| crystal | symmetry | system | method | remark | result |
|---|---|---|---|---|---|
| the transition state of the gas-phase protolysis B(CH3)3 + N2H4 → B(CH3)2(NHNH2) + CH4 | - | singlet path | ωB97X-D3(BJ) | - | length of the forming H–C bond 1.37 Å; H–C Mayer bond order (forming bond) 0.44 |
| β-trisilicon tetranitride | - | substitutional Nb on the Si site (Nb_Si), charge 0, spin 1/2, about Cs symmetry, nucleus: Si with 4 N at 1.69 to 1.77 Å, 2.97 Å from the atom with the most spin | r2SCAN on HSE06 geometries | the isotropic part lacks core polarization | isotropic part of the ²⁹Si hyperfine tensor -44.8 MHz; ²⁹Si dipolar hyperfine coupling T (A∥ = a_iso + 2T) -1.53 MHz |
| molybdenum (Mo) | Im3̄m, no. 229 | Ti-Cl pair (Ti on Mo's site and Cl on Mo's site), 108-site supercell, 2.40 Å apart, on lattice sites 2.73 Å apart, sharing 1 host neighbour | DFT (r2SCAN) | this method missed its lab check on indium's pairs in Cu and Ag | binding energy (positive for attraction) 0.161 eV |
| SiMe3(NMe2) adsorbed on bare Au(111) | - | coverage 0.86 per nm², intact | r2SCAN+rVV10 | the real surface's reconstruction is left out | shortest interfacial N-Au bond, adsorbate N to substrate Au 2.69 Å; largest change in silicon-nitrogen bond length on adsorption 0.053 Å; largest change in carbon-nitrogen bond length on adsorption 0.019 Å |